According to HSE06 (relaxed in HSE06), O-vacancy defect in a-In-Ga-Zn-O of metal composition In:Ga:Zn = 10:1:1 (atomic) (177-atom model no. 2) (remark: a learned potential made the glass; not checked against measurements) has an activation energy for long-range migration out of the deepest trap site, charge +2 of 1.30 eV.
At the rev-vdW-DF2//r2SCAN+rVV10 level, C2H2 on bare alpha-Al2O3(0001) (molecularly adsorbed at 0.73 per nm²) shows a ΔE_ads (negative means binding) of -0.97 eV.
At the scalar-relativistic PBE0 level, a pair of neutral I and Lu atoms in vacuum (lowest-energy electronic solution found, vs. two non-interacting atoms) (remark: not checked against measurements) shows an interaction energy ΔE_int at 1.5 Å of 40.78 eV, an interaction energy ΔE_int at 1.6 Å of 27.46 eV, an interaction energy ΔE_int at 1.8 Å of 10.89 eV, an interaction energy ΔE_int at 2 Å of 2.614 eV, an interaction energy ΔE_int at 2.2 Å of -1.488 eV and an interaction energy ΔE_int at 2.4 Å of -3.397 eV.
At the GGA-PBEsol level, the band of the O-H stretch of weakly hydrogen-bonded OH bonded to Si (one mode per cell) at the reacting site after the step O-H* + SiMe3Cl → O-SiMe3* + HCl on OH-terminated amorphous SiO2 (4.1 OH nm⁻²) (in-plane cell area of 1.5 nm²) (remark: one small patch, and a learned potential made the glass; the product may have lower forms) shows a mean length of the bonds involved in the stretch of 0.978 Å.
At the HSE level, substitutional Si on the Ga site neighboring substitutional N on the O site in IGZO (InGaZnO4) (#10) (ordered cation distribution, stable (not metastable) configuration for each charge state) (remark: not checked against measurements) shows a double donor level (2+/1+) above Ev of 0.72 eV, a shift per unit pressure of the (+2/+1) defect level measured from the valence band edge, ET − EV of -32 meV/GPa and a pressure derivative of the (+2/+1) level depth below the conduction-band minimum of 55 meV/GPa.
According to DD-r2SCAN, a Hf-site vacancy in m-hafnium oxide (total magnetic moment 0 μB for q = -2 and 1 μB for q = -3, metastable configuration at q = -3) (remark: one charge is never the lowest (negative U)) has an offset ΔQ of the potential energy curve minima for charge states -2 and -3 of 7.55 amu^½ Å and a maximum displacement of any atom between the q = -2 and q = -3 geometries of 1.13 Å.
According to r²SCAN, face-centered cubic Cu(100) coated with a thin melt-quenched TaN film (layer areal density 45 atoms/nm², average of 2 samples, 102 Å² in-plane cell) (remark: not checked against measurements; a learned potential made the layer) has a fraction of reflected electrons with conserved in-plane wavevector of 0.16 and a fraction of electrons reflected into a different band of 0.00.
At the harmonic transition-state theory on optB88-vdW//rev-vdW-DF2 level, the reaction MoCp(CO)2(NO)* → Mo(CO)2(NO)* + (Cp)* on Mo(110) precovered with 1.7 (Cp) per nm² (1.75 nm² cell) (remark: the same calculation in rev-vdW-DF2 missed its lab check on clean surfaces' barriers; an adsorbed state may be short-lived; it may split as it lands; the barrier may be too high, as the path starts above the reactants' lowest state; may be too fast, as any rise to the separated fragments isn't counted) shows a log10(kf/s⁻¹) at 200 °C of -17.0, a log10(kf/s⁻¹) at 300 °C of -11.7 and a log10(kf/s⁻¹) at 400 °C of -8.0.